With r2SCAN+rVV10, we obtain for the Sb8Se9S3(001) surface (P-1) (terminated by 2 Se, with 2 Sb and 2 Se beneath, from the bulk band edges) an electron affinity of 4.20 eV.